DFT results

At the LDA level, orthorhombic InGa3Al2Sb6 in #25 shows an E_f of -0.1 eV per atom.

According to r²SCAN, W2Ru2GeSi7 in P4mm has an E_f of -0.2 eV per atom.

At the MACE-MPA-0+D3(BJ) (machine-learned potential) level, orthorhombic Ba2ZnO3 in #62 shows an E_f of -2.4 eV per atom.

According to PET-OMat-S (machine-learned potential), tetragonal Ru2Ni2GeSi in #99 has an E_f of -0.2 eV per atom.

According to r²SCAN, Sc2InGaN4 in R-3m has an E_f of -1.1 eV per atom.

According to PET-OMat-S (machine-learned potential), rhombohedral Mg2InN in #166 has an E_f of -0.5 eV per atom.

At the rSCAN level, LaPd2Al in R-3m shows an E_f of -0.9 eV per atom.

At the PET-OMat-S (machine-learned potential) level, MgTiCuIn in P4mm shows an E_f of -0.1 eV per atom.